Simulation summary

[HSE06] Ba2TiGeO6 (space group Fm-3m) (remark: doubtful: it includes the strain energy of another functional's geometry): formation energy = -2.76 eV/atom
[HSE06+D3(BJ)] monoclinic MgSb2F8 (space group C2/m) (remark: doubtful): CBM effective mass = 1.25 m_0
[r²SCAN+D4] monoclinic Sr2SeS2 (space group C2/m): min. optical phonon freq. at Γ (imag. as negative) = 40.40 cm^-1, ε∞ (isotropic average) = 5.742, directionally averaged long-wavelength refractive index = 2.396
[PET-OMAD-S (machine-learned potential)] orthorhombic hafnium niobium tungsten carbide (HfNbW2C4) (space group Pmm2): mean atomic volume = 10.9 Å³ per atom
[HSE06] CaAuInGa (space group C2/m), at 4.5 GPa: theoretical E_gap = 0.00 eV
[PET-MAD-S 1.6+D3(BJ) (machine-learned potential)] monoclinic InSbS3 (space group C2/m) (remark: without LO-TO splitting): highest-frequency Γ mode without LO–TO splitting = 323 cm^-1
[PET-OMat-S (machine-learned potential)] tetragonal ZrS (zirconium monosulfide) (space group P4/nmm): min. optical phonon freq. at Γ (imag. as negative) = 39.24 cm^-1
[LDA] Co3Ga2Ge (space group Cmmm) (remark: doubtful: it includes the strain energy of another functional's geometry): formation energy = -0.29 eV/atom